DFT results

When Zn3CoFe8O16 (P-4m2) is calculated with r2SCAN, quasi-harmonic to first order, the mean linear thermal expansion coefficient at 300 K from r2SCAN is 7.1 ×10⁻⁶ K⁻¹, the average linear thermal expansion coefficient from 300 to 1000 K calculated with r2SCAN is 8.5 ×10⁻⁶ K⁻¹, the average Grüneisen parameter at 300 K (r2SCAN) is 1.24 and the (∂P/∂T)_V at 300 K (r2SCAN) is 3.80 MPa/K.
We ran r2SCAN on Rh2SnSb (Pmc21) and found that its magnetic moment is 0.0 μB/atom.
When tetragonal BeSb₂Sn (I4̄2d, #122) is calculated with HSE06, the calculated smallest valence-to-conduction band separation at the same k-point is 0.79 eV.
When the cubic ordered GaSb₀.₁₂₅As₀.₈₇₅(111) surface (F4̄3m, #216) is calculated with r2SCAN (remark: may be polar), the surface energy γ is 1.0 J m⁻².
When tetragonal Co₅NbTi₄ (P4/mmm, #123) is calculated with r2SCAN, the color coordinate difference a* − b* is 5.9.
When ilmenite-type MgO₃Sn is calculated with r2SCAN, the calculated E_gap is 3.5 eV. When MgO3Sn (phase not stated) is measured, the optical gap is 3.38 eV (film, direct allowed, spray-deposited from 1:1 Mg:Sn solution, annealed at 500 C, Tauc plot).
When the B-type Dy₂O₃(201̄) surface is calculated with r2SCAN, the surface energy γ is 0.9 J m⁻².
We ran anisotropic Eliashberg theory in r2SCAN on Mg6Al7 (R-3m) and found that its superconducting transition temperature from anisotropic Eliashberg theory with the r2SCAN functional is 0.4 K.
We ran r2SCAN on chalcopyrite BCuS₂ and found that its magnetic moment is 0.0 μB/atom.
We ran r2SCAN on monoclinic Ca₂CuPd (P2₁/m, #11) and found that its calculated density is 4.42 g cm⁻³, its signed distance to the hull of all other phases (positive above) is 8 meV/atom, its E_coh is 3.47 eV per atom and its N(EF) is 0.37 per eV per atom.
We ran r2SCAN on triclinic Hf₃O₈Sn (P1̄, #2) and found that its volume per atom is 12 Å³/atom.
We ran AMSET without the carriers' screening of phonons (r2SCAN's bands fitted to HSE06's, with spin-orbit coupling) on hexagonal AlCOSc (P6₃mc, #186) and found that its fraction of electron scattering due to polar phonons in the pure crystal at 600 K is 95 %, its n-type power factor anisotropy at 600 K (AMSET, best-axis peak over worst-axis value at the same doping) is 30.2, its n-type PF_max at 600 K (AMSET, best axis) is 28.7 μW/(cm K²), its electrical conductivity at an electron concentration of 10¹⁹ cm⁻³ and 600 K (AMSET) is 30 S/cm and its μn from AMSET at 600 K and 10¹⁹ electrons/cm³ is 19 cm²/Vs.
We ran PBEsol on wurtzite GaN (P63mc) and found that its lowest principal piezoelectric d coefficient (E ∥ polar axis) is -1.46 pC/N, its maximum thickness-shear electromechanical coupling coefficient k² is 2.1 %, its largest thin-film transverse piezoelectric coefficient e31,f is 0.63 C/m² and its largest ratio of the squared effective piezoelectric coefficient e31,f to the absolute permittivity is 3.9 GPa.
When tetragonal NiSiY (P4/nmm, #129) is calculated with r2SCAN (remark: the magnetic order is undecided), the maximum local magnetic moment is 0.04 μ_B, the μ_0M_s is 0.03 T, the unsigned degree of spin polarisation at EF is 6 % and the energy of the lowest non-ferromagnetic order relative to the ferromagnetic state is 0.0 meV per magnetic atom.
We ran r2SCAN+rVV10 on orthorhombic AlS₆Tb₃ (Cmc2₁, #36) and found that its volume per atom is 23 Å³/atom.
When cubic MnOs (Pm3̄m, #221) is calculated with r2SCAN, the maximum local magnetic moment is 3.26 μ_B, the μ_0M_s is 1.31 T, the unsigned degree of spin polarisation at EF is 81 % and the energy of the lowest non-ferromagnetic order relative to the ferromagnetic state is 72 meV per magnetic atom.
When K2TeO3 (P-3) is calculated with r2SCANh (remark: without LO-TO splitting), the top zone-centre optical mode is 784 cm^-1.
We ran r2SCAN on the monoclinic Na₂O₃Zn₂(001) surface (P2₁/c, #14) and found that its surface energy γ is 0.8 J m⁻².
When hexagonal N₆W₅ (P6₃/mcm, #193) is calculated with r2SCAN+rVV10, the E_form is -0.4 eV per atom.
When triclinic ordered SrZr₀.₇₅Ti₀.₂₅O₃ (P1̄, #2) is calculated with r2SCAN+rVV10, the E_form is -3.6 eV per atom.
We ran HSE06 on tetragonal ordered ZnSn₀.₅Ge₀.₅P₂ (I4̄, #82) and found that its aa component of the lattice thermal conductivity tensor at 300 K (phonon Boltzmann equation, DFT-HSE06) is 33.00 W m-1 K-1, its lattice thermal conductivity along the b axis at 300 K from the Boltzmann transport equation with HSE06 is 33.00 W m-1 K-1, its phonon thermal conductivity along c at 300 K from Boltzmann transport calculations with the HSE06 hybrid functional is 32.86 W m-1 K-1, its Λ50 at 300 K (phonon BTE, HSE06) is 454.0 nm, its directionally averaged lattice thermal conductivity κL of the isotopically pure crystal at 300 K from the HSE06 phonon BTE is 35.68 W m-1 K-1 and its fractional four-phonon scattering rate Γ4/Γ_tot of heat-carrying phonons at 300 K from the HSE06 Boltzmann transport equation (BTE) is 9.5 %.
When Gd2Fe12P7 (Pm) is calculated with r2SCAN (remark: the magnetic order is undecided), the maximum local magnetic moment is 7.04 μ_B, the μ_0M_s is 0.40 T, the unsigned degree of spin polarisation at EF is 18 % and the energy of the lowest non-ferromagnetic order relative to the ferromagnetic state is -38 meV per magnetic atom.
We ran r2SCAN on cubic O₃RaZr (Pm3̄m, #221) and found that its r2SCAN-calculated ε_inf is 4.56.
When SnSiTe3 (P21/c) is calculated with r2SCAN, the calculated density is 4.73 g cm⁻³, the signed distance to the hull of all other phases (positive above) is 51 meV/atom and the E_coh is 3.08 eV per atom.
We ran r2SCAN+U on monoclinic As₂BaMnO₈ (C2/m, #12) (remark: without scattering by spins) and found that its lattice thermal conductivity along the a axis at 300 K from the Boltzmann transport equation with r2SCAN+U is 2.14 W m-1 K-1, its b-axis κL at 300 K from the phonon BTE with r2SCAN+U is 3.47 W m-1 K-1, its lattice thermal conductivity along the c axis at 300 K (BTE, r2SCAN+U) is 1.50 W m-1 K-1, its largest eigenvalue of κ_lat (r2SCAN+U, phonon BTE, T = 300 K) is 3.47 W m-1 K-1 and its directionally averaged isotopically pure lattice thermal conductivity κ_lat at 300 K from the Boltzmann transport equation with r²SCAN+U is 2.36 W m-1 K-1.
We ran HSE06 on tetragonal Ag₂O₂Sr (I4₁/amd, #141) and found that its calculated smallest valence-to-conduction band separation at the same k-point is 2.66 eV.
We ran r2SCAN+rVV10 on monoclinic AuGaSeTe (Cc, #9) and found that its calculated density is 7.41 g cm⁻³, its signed distance to the hull of all other phases (positive above) is 83 meV/atom and its E_coh is 3.32 eV per atom.
When CuPdS2 (Pmna) is calculated with r2SCAN, the phonon mean free path at 50% cumulative lattice thermal conductivity at 300 K (BTE, r2SCAN) is 72.5 nm and the Γ_4ph/Γ_total of heat-carrying phonons at 300 K (r2SCAN, BTE) is 10.9 %.
When tetragonal FNb₄O₅Rb (P4/mmm, #123) is calculated with r2SCAN, the magnetic moment is 0.0 μB/atom.
We ran r2SCAN+rVV10 on monoclinic Sb₂Ta (C2/m, #12) and found that its magnetic moment is 0.0 μB/atom.
When monoclinic F₈Mn₃Tl₂ (C2/m, #12) is calculated with r2SCAN+U, the shear elastic modulus is 10 GPa and the E-modulus is 27 GPa.
When rhombohedral B₂CrO₆Y (R3̄, #148) is calculated with r2SCAN (remark: the magnetic order is undecided), the maximum local magnetic moment is 2.46 μ_B, the μ_0M_s is 0.00 T and the energy of the lowest non-ferromagnetic order relative to the ferromagnetic state is 0.0 meV per magnetic atom.